Simulation summary

We ran r²SCAN on ZrBeSi (zirconium beryllium silicide) (space group P6_3/mmc) and found that its reflectance (450 nm) is 48 %, its reflectance (550 nm) is 51 %, its reflectance (633 nm) is 52 % and its reflectance (650 nm) is 52 %. We ran r²SCAN on Mg6Ag10Zn intermetallic (space group P-31m) and found that its reflectance (450 nm) is 79 %, its reflectance (550 nm) is 75 %, its reflectance (633 nm) is 79 % and its reflectance (650 nm) is 80 %. We ran r²SCAN on L12 Pu3Ga and found that its reflectance (450 nm) is 59 %, its reflectance (550 nm) is 60 %, its reflectance (633 nm) is 63 % and its reflectance (650 nm) is 63 %. When YMg5Ir intermetallic (space group Cmcm) is calculated with r²SCAN, the reflectance (450 nm) is 61 %, the reflectance (550 nm) is 62 %, the reflectance (633 nm) is 67 % and the reflectance (650 nm) is 67 %.